Simulation summary

We ran DFT (r2SCAN) on Nb migration by the interstitial mechanism in Ta2AlC in P63/mmc and found that its local magnetic moment on Nb in the transition state is 0 μB, its saddle-point relaxation volume is 19.4 Å³, its shortest Nb–Al separation in the transition-state geometry is 2.55 angstrom and its shortest Nb–Ta separation in the transition-state geometry is 2.66 angstrom.